{"formula": "trigonal CF2Gd3N", "sg": "P-3m1", "xc": "r2SCAN+rVV10", "maximum on-site magnetic moment [μ_B]": 6.94, "magnetization [T]": 2.23, "energy gain of the FM state over the most stable alternative spin configuration [meV per magnetic atom]": 2}
{"formula": "tetragonal O5Sr2V2", "sg": "P4/mmm", "xc": "r2SCAN", "maximum on-site magnetic moment [μ_B]": 1.19, "magnetization [T]": 0.00, "abs(P(EF)) [%]": 0.0, "energy gain of the FM state over the most stable alternative spin configuration [meV per magnetic atom]": -47}
{"formula": "trigonal AlBiIrO6", "sg": "P312", "xc": "HSE06", "maximum on-site magnetic moment [μ_B]": 1.15, "magnetization [T]": 0.00, "energy gain of the FM state over the most stable alternative spin configuration [meV per magnetic atom]": -70}
{"formula": "trigonal Cr2MnO6", "sg": "P-31m", "xc": "r2SCAN+U", "maximum on-site magnetic moment [μ_B]": 2.96, "magnetization [T]": 0.98, "abs(P(EF)) [%]": 100, "energy gain of the FM state over the most stable alternative spin configuration [meV per magnetic atom]": 9.8}